Computed values

cubic RuNb7 (space group Im-3m) by rMS-RPBEl → electronic density of states near the Fermi level (within about 0.2 eV) 1.065 states/eV per atom
tetragonal diplatinum silicide (space group I4/mmm), +2% uniaxial strain parallel to [110] by LDA → electronic density of states near the Fermi level (within about 0.2 eV) 0.336 states/eV per atom, average v_F 8.182 10⁵ m/s
hexagonal AlCo5 (space group P-62m) by r2SCAN → electronic density of states near the Fermi level (within about 0.2 eV) 0.657 states/eV per atom, spin polarisation in the vicinity of the Fermi level -56.67 %, largest on-site spin moment 1.787 Bohr magnetons
hexagonal AlHf4C2Te (space group P-6m2) by LDA → electronic density of states near the Fermi level (within about 0.2 eV) 0.210 states/eV per atom
orthorhombic Ni5Rh3 (space group Cmmm) by BLYP → electronic density of states near the Fermi level (within about 0.2 eV) 1.763 states/eV per atom, spin polarisation in the vicinity of the Fermi level -23.34 %, largest on-site spin moment 0.623 Bohr magnetons
rhombohedral SnIn2Ni4Ca (space group R-3m) by BLYP → electronic density of states near the Fermi level (within about 0.2 eV) 0.512 states/eV per atom
Ta2GaC MAX phase (space group P63/mmc) by PBEsol → electronic density of states near the Fermi level (within about 0.2 eV) 0.376 states/eV per atom
VRhCoPd (space group Pmmm) by PBEsol+SOC (remark: doubtful) → electronic density of states near the Fermi level (within about 0.2 eV) 0.689 states/eV per atom, largest on-site spin moment 1.092 Bohr magnetons, maximum absolute m_orb over all atomic sites 0.053 Bohr magnetons
monoclinic PtSr2I (space group P2_1/m) by r2SCAN → electronic density of states near the Fermi level (within about 0.2 eV) 0.398 states/eV per atom
orthorhombic Sc5Sb4Se (space group Immm) by mBEEF → electronic density of states near the Fermi level (within about 0.2 eV) 0.256 states/eV per atom
C40 TiSi2 (space group P6222), at 3 GPa by WC → electronic density of states near the Fermi level (within about 0.2 eV) 0.392 states/eV per atom
tetragonal Ni2Ir5Fe2Si (space group P4/mmm) by r2SCAN → electronic density of states near the Fermi level (within about 0.2 eV) 1.057 states/eV per atom
monoclinic Ir2Mn (space group C2/m) by r2SCAN (remark: not the ground state; doubtful) → electronic density of states near the Fermi level (within about 0.2 eV) 0.922 states/eV per atom, isotropic shear modulus μ (Hill approximation) 188.4 GPa, Hill-averaged Young's modulus 480.9 GPa, Poisson's ratio (Voigt–Reuss–Hill average) 0.276, longitudinal sound speed in the polycrystalline material 5.708 km s⁻¹, v_t (polycrystal) 3.174 km s⁻¹
orthorhombic Pd3S (space group Cmcm), under biaxial strain of -1% in the (010) plane by r2SCAN → electronic density of states near the Fermi level (within about 0.2 eV) 0.327 states/eV per atom, energy relative to the unstrained structure 1.580 meV per atom, mean biaxial stress (tension positive) -1.680 GPa
tetragonal Ge5C3 (space group P-4m2) by optB88-vdW → electronic density of states near the Fermi level (within about 0.2 eV) 0.230 states/eV per atom
RhPdAs (space group P-62m), +2% uniaxial strain along [0001] by revTPSS → electronic density of states near the Fermi level (within about 0.2 eV) 0.278 states/eV per atom
CaCuO2 (space group P4/mmm), +3.6% shear strain between [001] and [100] by HSE06 → electronic density of states near the Fermi level (within about 0.2 eV) 0.139 states/eV per atom, energy relative to the unstrained structure 1.692 meV per atom, shear stress τ 1.294 GPa
trigonal Al3Ag2 (space group P-3m1) by optB86b-vdW → electronic density of states near the Fermi level (within about 0.2 eV) 0.327 states/eV per atom
orthorhombic PtBaAs2 (space group Cmcm) by r2SCAN → electronic density of states near the Fermi level (within about 0.2 eV) 0.329 states/eV per atom
Zr2NiSi2 (space group Immm), on the lattice of Zr2PdSi2 by r2SCAN → electronic density of states near the Fermi level (within about 0.2 eV) 0.751 states/eV per atom
hexagonal In3PtPd2Ti3 (space group P-62m) by LDA → electronic density of states near the Fermi level (within about 0.2 eV) 0.876 states/eV per atom, largest on-site spin moment 0.000 Bohr magnetons
D022 Pd3Nb, under biaxial strain of -3% in the (110) plane by r2SCAN → electronic density of states near the Fermi level (within about 0.2 eV) 0.445 states/eV per atom, average v_F 4.718 10⁵ m/s, energy relative to the unstrained structure 35.12 meV per atom, mean biaxial stress (tension positive) -12.44 GPa
tetragonal OsCs3O4 (space group I4/mmm) by WC → electronic density of states near the Fermi level (within about 0.2 eV) 0.663 states/eV per atom, spin polarisation in the vicinity of the Fermi level 99.27 %, largest on-site spin moment 0.355 Bohr magnetons
tetragonal Li8Cu (space group I4/mmm) by r2SCAN → electronic density of states near the Fermi level (within about 0.2 eV) 0.434 states/eV per atom